Simulation summary

rev-vdW-DF2 with HSE06 band edges gives the point defect I_Ge in alpha-Ge (μi = μi(pure element) for every species) (remark: an unsure finite-size correction; not checked against measurements) a formation energy with Fermi level in mid gap of 3.21 eV and a most stable charge with Fermi level in mid gap of 1 e.
scalar-relativistic r²SCAN predicts that a neutral Fe atom interacting with a neutral Y atom in vacuum (lowest state found, E(AB) − E(A) − E(B)) (remark: not checked against measurements) has an interaction energy (0.6 Å apart) of 925.7 eV, an interaction energy (0.7 Å apart) of 528.7 eV, an interaction energy (0.8 Å apart) of 294.0 eV, an interaction energy (0.9 Å apart) of 167.5 eV, an interaction energy (1 Å apart) of 97.63 eV and an interaction energy (1.1 Å apart) of 57.30 eV.
rev-vdW-DF2 on r²SCAN+rVV10 geometries predicts that the reaction Si-N + NH3 → Si-NH2 + H-N of one molecule with one Si-N bond in SiBCN glass (H atomic fraction 8%, model stoichiometry Si28B24N54C8H10) (avg. over 3 typical bond sites) (remark: barely checked against measurements; the glass is a bond-switching model; this glass's gap and easiest reactions may be those of defects; probably about 0.2 eV too low, to judge by coupled cluster on molecules; many such bonds gave no path; at some sites the attacked bond doesn't fully break) has a transition-state energy (relative to the free gas and the empty glass) of 3.40 eV and an activation barrier (from the molecule's lowest state beside the bond) of 2.55 eV.
DD-PBE0 on HSE06 geometries gives Al on Si's site in Si2N2O (Cmc21) (charge 0, spin 1/2, about C1 symmetry, nucleus: Si with 1 O at 1.61 Å and 3 N at 1.71 to 1.76 Å, 1.76 Å from the atom with the most spin, mean of 2 alike) a net spin on the atom (in its Voronoi cell) of -0.003 electrons.
transition-state theory on ωB97M-V//r²SCAN+rVV10 gives the reaction O-H* + Hf(NO3)4 → O-Hf(NO3)3* + HNO3 on amorphous Ta2O5 surface bearing 4.7 OH groups per nm² (1.27 nm² supercell, gas pressure 10 Pa) (remark: r2SCAN+rVV10 missed its lab check on sticking probabilities; one patch of a glass that a learned potential made; the saddle may be that of another motion; the slab has a lower form) a Arrhenius activation energy of the reaction from the adsorbed state (250 °C) of 1.43 eV, a log10 of the rate constant of the reaction from the adsorbed state in s⁻¹ (250 °C) of 0.1, a log10 of the reverse rate constant in s⁻¹ (250 °C) of 12.0 and a log10 of the reaction probability per collision (250 °C) of 0.0.
vdW-DF2 gives MoOCl4/Cu(111), clean surface (coverage 1.14 per nm², reacted: split into MoOCl3 (on Cu) and Cl (on Cu), 1 Mo-Cl bond opened) (remark: the same calculation in r2SCAN+rVV10 missed its lab check; other products may be lower) a reactive adsorption energy from the gas (negative if exothermic) of -1.45 eV.
TASK on r²SCAN geometries gives SiGe (F-43m) with B on 0.926% of the Ge sites (2.2×10²⁰ cm⁻³) (ordered alloy, periodic array of neutral dopants, at the undoped r2SCAN lattice, no spin-orbit coupling) (remark: not checked against measurements) a Fermi level below the valence band edge (undoped host with as many holes in rigid bands) of 0.153 eV and a density of states at the Fermi level (undoped host with as many holes in rigid bands) of 2.2e+21 per eV per cm³.
r2SCAN predicts that a vacancy of O in alpha-Al2O3 (R-3c) (charge -2) (remark: such values missed their lab check) has an initial-state O 1s binding-energy shift from the perfect crystal (one atom 2.8 Å from the defect's centre) of -1.05 eV, an initial-state O 1s binding-energy shift from the perfect crystal (one atom 2.9 Å from the defect's centre, the 3rd highest in value of 3 sorts there) of -1.98 eV, an initial-state O 1s binding-energy shift from the perfect crystal (one atom 2.9 Å from the defect's centre, the 2nd highest in value of 3 sorts there) of -0.84 eV, an initial-state O 1s binding-energy shift from the perfect crystal (one atom 2.9 Å from the defect's centre, the highest in value of 3 sorts there) of -0.71 eV, an initial-state O 1s binding-energy shift from the perfect crystal (one atom 3.0 Å from the defect's centre) of -1.18 eV and an initial-state O 1s binding-energy shift from the perfect crystal (one atom 3.1 Å from the defect's centre) of -1.08 eV.
r²SCAN+rVV10 predicts that the reaction N-H* + ZrCl4 → N-ZrCl3* + HCl (first ligand exchange) on Si(100)-(2×1), with one NH2 and one H on each dimer, and every NH2 on the same side of the row (1.18 nm² cell) has a change in the cell's outward dipole (after the step, with any gaseous product gone, from the surface before the step) of -0.73 e Å.
PBEsol + Boltzmann transport with a constant mean free path gives tetragonal Hf9Ni11 (I4/m, #87) (at the r2SCAN equilibrium geometry) (remark: the same calculation in r2SCAN missed its lab check) an apparent carrier density from the size of the mean Hall coefficient at 295 K of 1.67 ×10²² cm⁻³ and a Hall mobility at 295 K per nm of mean free path of 1.68 cm²/(V s).
HISS predicts that the point defect Cr_Si in beta-Si3N4 (P63/m, #176) (total magnetization (μB): 2 for q = 0, 3 for q = -1) (remark: such barriers missed their lab check, and real ones can be far lower) has a Marcus capture barrier (electron capture at charge 0) of 2.30 eV, a classical capture barrier from the configuration-coordinate curves (hole capture at charge -1) of 0.85 eV and a Marcus capture barrier (hole capture at charge -1) of 0.75 eV.
r2SCAN predicts that Gd–Ge co-doped polar o-phase Hf0.5Zr0.5O2 (Pca2_1) with Gd on 6.25% and Ge on 3.12% of cation sites, compensated by vacancies on 1.56% of O sites (stress-free, one SQS (Zr15Hf14Gd2GeO63), homogeneous switching, polar layers become spacers and spacers become polar) (remark: the same calculation in r2SCAN+rVV10 missed its lab check; real films switch at far lower fields) has an intrinsic coercive field from the path's steepest slope (forward) of 7.6 MV/cm and an intrinsic coercive field from the path's steepest slope (backward) of 5.2 MV/cm.